Formula; Symmetry; Case; Theory; Remark; Result
Ir; No. 225; compression ∥ [111], all other σ_ij = 0; DFT-r2SCAN; -; minimum phonon frequency over q-points commensurate with a small supercell at a compressive strain of 8% (excluding acoustic modes at Γ, imaginary given as negative) 1.91 THz
Si; No. 227; under (111)[-1-12] shear, all other stress components relaxed; DFT-r2SCAN; past the first instability in r2SCAN; min. phonon freq. (24.5% shear strain, small-supercell q-points, excl. Γ acoustic modes, imaginary if < 0) 2.83 THz
Ta; No. 229; under equibiaxial tensile strain in the (110) plane, relaxed along the normal; DFT-r2SCAN; -; "lowest normal-mode frequency of a small supercell at biaxial strain ε = 4% (centre-of-mass translations omitted, negative for an unstable mode) 0.93 THz; lowest normal-mode frequency of a small supercell at biaxial strain ε = 6% (centre-of-mass translations omitted, negative for an unstable mode) 0.57 THz"
Al; Fm-3m; in tension along [221], other stresses relaxed; DFT-r2SCAN; -; lowest phonon frequency at 10% tensile strain (small-supercell wavevectors, translational modes excluded, negative if imaginary) 1.10 THz
Ru; No. 194; compression ∥ [2-1-10], all other σ_ij = 0; DFT-r2SCAN; -; "minimum phonon frequency over q-points commensurate with a small supercell at a compressive strain of 10% (excluding acoustic modes at Γ, imaginary given as negative) 3.18 THz; minimum phonon frequency over q-points commensurate with a small supercell at a compressive strain of 12% (excluding acoustic modes at Γ, imaginary given as negative) 1.82 THz"
Ge; No. 227; stretched along [111] with all other stress components relaxed to a constant 8 GPa hydrostatic pressure, stress and strain in excess of their hydrostatic values; DFT-r2SCAN; -; lowest phonon frequency at 17.5% tensile strain (small-supercell wavevectors, translational modes excluded, negative if imaginary) 1.94 THz
HfO2; No. 14; baddeleyite-type, a < b < c setting, β = 100°, isotropic in-plane tensile strain in (001), stress-free along the normal; DFT-r2SCAN; -; lowest normal-mode frequency of a small supercell at biaxial strain ε = 5.5% (centre-of-mass translations omitted, negative for an unstable mode) 2.45 THz
TaN; P-6m2; WC-type structure, under a constant hydrostatic pressure of 8 GPa, in shear on (0001) along [1-100], other stresses relaxed, stress and strain counted from the hydrostatic state; DFT-r2SCAN; -; min. phonon freq. (14% shear strain, small-supercell q-points, excl. Γ acoustic modes, imaginary if < 0) 3.37 THz
ZrB2; No. 191; AlB2-type, (11-20)[0001] shear, other stress components relaxed; DFT-r2SCAN; -; "min. phonon freq. (14% shear strain, small-supercell q-points, excl. Γ acoustic modes, imaginary if < 0) 4.11 THz; min. phonon freq. (21% shear strain, small-supercell q-points, excl. Γ acoustic modes, imaginary if < 0) 2.48 THz"
C; No. 227; tensile axis ∥ [221], all other σ_ij = 0; DFT-r2SCAN; -; lowest phonon frequency at 12.5% tensile strain (small-supercell wavevectors, translational modes excluded, negative if imaginary) 14.18 THz
TiN; No. 225; stretched along [111] with all other stress components relaxed to a constant 8 GPa hydrostatic pressure, stress and strain in excess of their hydrostatic values; DFT-r2SCAN; -; "lowest phonon frequency at 15% tensile strain (small-supercell wavevectors, translational modes excluded, negative if imaginary) 2.25 THz; lowest phonon frequency at 17.5% tensile strain (small-supercell wavevectors, translational modes excluded, negative if imaginary) -0.33 THz"
LiNbO3; No. 161; isostructural with LiNbO3, stretched biaxially to equal strains in the (0001) plane, thickness free to change; DFT-r2SCAN; -; lowest normal-mode frequency of a small supercell at biaxial strain ε = 4% (centre-of-mass translations omitted, negative for an unstable mode) 3.72 THz
RuAl; No. 221; under equibiaxial tensile strain in the (111) plane, relaxed along the normal; DFT-r2SCAN; run without spin, though a magnetic state lies lower at the highest stress; "lowest normal-mode frequency of a small supercell at biaxial strain ε = 6% (centre-of-mass translations omitted, negative for an unstable mode) 1.53 THz; lowest normal-mode frequency of a small supercell at biaxial strain ε = 8% (centre-of-mass translations omitted, negative for an unstable mode) 1.10 THz"
NiAl; No. 221; tensile axis ∥ [111], all other σ_ij = 0; DFT-r2SCAN; past the first instability in r2SCAN; "lowest phonon frequency at 15% tensile strain (small-supercell wavevectors, translational modes excluded, negative if imaginary) -1.42 THz; lowest phonon frequency at 17.5% tensile strain (small-supercell wavevectors, translational modes excluded, negative if imaginary) -1.81 THz"
AuAl2; No. 225; cubic fluorite phase, [110] tensile loading, zero lateral and shear stresses; DFT-r2SCAN; -; lowest phonon frequency at 15% tensile strain (small-supercell wavevectors, translational modes excluded, negative if imaginary) 1.36 THz
InP; F-43m; under a constant hydrostatic pressure of 4 GPa, in tension along [100], other stresses relaxed, stress and strain counted from the hydrostatic state; DFT-r2SCAN; -; "lowest phonon frequency at 20% tensile strain (small-supercell wavevectors, translational modes excluded, negative if imaginary) 1.73 THz; lowest phonon frequency at 25% tensile strain (small-supercell wavevectors, translational modes excluded, negative if imaginary) 1.30 THz"